Simulation summary

| formula | symmetry | case | functional | result |
|---|---|---|---|---|
| Rh2WO6 | P42/mnm | - | GGA-PBEsol | density of states within about 0.4 eV of the Fermi energy 0.297 states/eV per atom |
| Nb2O2F3(001) surface | C2/c | 10.7 Å thin film | GGA-PBEsol | ionization energy 4.22 eV |